Computed values

DFT-HSE06 run on tetragonal TiAg (space group #123) finished: N(E) within ~0.4 eV of EF = 0.956 states/eV per atom
SCAN+rVV10 run on FeSbO4 (space group I41md) (remark: doubtful: a missing or small moment may come from starting with too little spin, or none) finished: maximum spin magnetic moment on a single atom = 2.814 Bohr magnetons
rVV10 run on trigonal VHf₃S₄Te₄ (space group #156), +2.4% [112̄0]/[0001] shear strain finished: N(E) within ~0.4 eV of EF = 0.417 states/eV per atom, DOS spin polarization near EF = 35.42 %, maximum spin magnetic moment on a single atom = 1.384 Bohr magnetons, energy relative to the unstrained structure = 0.328 meV per atom, shear stress = 0.163 GPa
DFT-r2SCAN run on monoclinic ordered In₁.₇₅Ga₀.₂₅AsBi (space group #6), +0.5% uniaxial strain parallel to [010] finished: longest Bi bond length in the first coordination shell = 2.932 angstrom, average strain perpendicular to the loading direction = -0.142 %